Compound & Space group & Theory & net spin moment [μB per atom] \\
\hline
LiRaF3 & P63/mmc & r2SCAN0 & 0.00 \\
orthorhombic CsTcO(OH)F$_2$ & Pnma & r²SCAN & 0.00 \\
hexagonal LiCaN & P6$_3$/mmc & r²SCAN & 0.00 \\
tetragonal BaMgMnBi$_2$ & P4/nmm & r²SCAN & 0.00 \\